Calculated properties

A Ga atom (bonded to 4 O; 3.88 Å from the defect) at an O vacancy (charge 0; the missing O was bonded to 1 In and 2 Ga; nearest metals Ga at 1.5 Å, In at 1.7 Å, Ga at 2.5 Å, Zn at 3.3 Å and In at 3.4 Å) in InGaZnO₄ (amorphous, low density, 5.53 g/cm³) was studied in DFT (r2SCAN) (remark: such values missed their lab check; a learned potential made the glass), where its ⁷¹Ga quadrupole coupling constant (C_Q) equals 18.4 MHz and its η (EFG) equals 0.68.